hydroxylated (0001)-oriented wurtzite ZnO surface with 5.6 × 10¹⁴ bridging OH/cm², band of the bend of OH bonded to three Zn (the higher in wavenumber of 2 such; one mode per cell) at the reacting site after the step O-H* + SiMe3(NMe2) → O-SiMe3* + HNMe2, 1.1 nm² surface cell
functional: DFT-PBEsol
remark: not checked against measurements; the slab has an unscreened polarization field; the product may have lower forms
out-of-plane IR intensity per cell: 0.2 km/mol

OH-functionalized amorphous SiO2 (4.1 groups/nm²), reaction O-H* + O-Zr(NEt2)3* → (O)2Zr(NEt2)2* + HNEt2 (later ligand exchange; following O-H* + Zr(NEt2)4 → O-Zr(NEt2)3* + HNEt2; the grafted Zr is bonded to one O of the surface), cell area 1.45 nm²
functional: r²SCAN+rVV10
remark: one patch of a glass that a learned potential made
pre-reaction HOMO level of the slab relative to E_vac: -5.22 eV
slab ε_LUMO referenced to the vacuum level (before reaction): -1.37 eV
change in outward electric dipole moment per cell on forming the activated complex from the unreacted surface: 0.22 e Å

bare TiO2(110) in the rutile structure, ordered monolayer of the sulfonic acid C10H5F17O3S (R-SO3H → RSO3* + H*, R = 1H,1H,2H,2H-perfluorodecyl, H* on a surface anion), 3.49 molecules per square nanometre, with 2 in the computational cell
functional: r²SCAN+rVV10 on rev-vdW-DF2 geometries
remark: not checked against measurements; sensitive to the slab's thickness
monolayer formation energy per molecule from the uncoated substrate and the vapor (negative values favorable): -2.82 eV

clean Si(111)-2×2 with adatoms, reaction P(SiH3)3(g) → P(SiH3)2* + SiH3* (dissociative adsorption; P(SiH3)2 goes to the Si adatom and SiH3 to the Si rest atom) at an adatom and the nearest rest atom (bare Si and bare Si), 1.54 nm² cell
functional: r²SCAN+rVV10
remark: this method missed its lab check on barriers; a spin crossing wasn't calculated; the surface has already gained unpaired spins
activation barrier relative to the adsorbed state: 0.15 eV
energetic span of the reaction path (largest rise from any state to a later one): 0.15 eV

surface reaction CH3CH2OH_ads → CH3CHOH_ads + H_ads on Ru(0001) with 5.9 × 10¹⁴ cm⁻² of preadsorbed CH3, supercell area of 1.02 nm²
functional: optB88-vdW//rev-vdW-DF2
remark: the same calculation in rev-vdW-DF2 missed its lab check on clean surfaces' barriers; it binds differently on the clean surface
difference in gas-referenced transition-state energy between the covered and clean surfaces (covered − clean): 0.39 eV

hydroxylated monoclinic ZrO2(-111) surface (4.5 bridging OH/nm²), intact adsorbed BCl3, θ = 0.75 nm⁻²
functional: r²SCAN on r²SCAN+rVV10 geometries
remark: a bond of the surface opens
adsorption-induced vacuum level shift ΔE_vac (relative to the surface without adsorbate): 0.33 eV

surface reaction BH(ads) → B(ads) + H(ads) on Rh(100)
functional: rev-vdW-DF2
remark: this method missed its lab check; the saddle is mainly another motion than the bond's breaking
forward activation barrier from the adsorbed reactant: 0.00 eV

C-type Sc2O3, Co-on-Sc substitution (CoSc), Wyckoff 8a site, 6-fold coordinated by O, mean neighbour distance 2.12 Å
functional: DD-RSH-CAM
remark: this method missed its lab check on levels
PL FWHM (300 K, electron capture, initial charge 0): 0.76 eV